Compound, System, Method, Remark, Result
CH3CHOH adsorbed on the Ir(111) surface with 3.1 preadsorbed acetylacetonate ligands per nm², "1.61 nm² cell, acac: acetylacetonate", rev-vdW-DF2, "this method missed its lab check on clean surfaces; the layer rearranges into a higher form than its reference, and a lower one may exist; the layer has a lower arrangement that the search missed; the search may have missed a lower arrangement of the layer", "formation energy E_f with respect to gaseous CH4, H2O and H2 1.89 eV"
CHCHCCHCH_ads on rhodium (100), -, rev-vdW-DF2, this method missed its lab check, E_form using CH4 gas and H2 gas as references 3.80 eV